Computed values

MS0 gives HfNi4S4 [I-42m, No. 121] (under biaxial strain of +1% in the (110) plane) a density of states N(E) averaged over approximately E_F ± 0.2 eV of 0.864 states/eV per atom.
DFT (r2SCAN) predicts that IrPdGe [P4/nmm, No. 129] (+2% equibiaxial strain in (100), other strain components zero) has a density of states N(E) averaged over approximately E_F ± 0.2 eV of 0.601 states/eV per atom, a total energy per atom referenced to zero strain of 14.24 meV/atom and a direction-averaged in-plane stress σ_ip (positive for tension) of 6.934 GPa.
DFT (PBEsol) predicts that HfCoNiSi3 [R3m, No. 160] has a density of states N(E) averaged over approximately E_F ± 0.2 eV of 0.352 states/eV per atom.
DFT (PBEsol) predicts that VRu2NbN4 [P3m1] has a density of states N(E) averaged over approximately E_F ± 0.2 eV of 0.621 states/eV per atom.